According to PET-OMAD-S (machine-learned potential), monoclinic Cs3RbCu2AsP (space group Pm) has a bulk modulus of 18 GPa.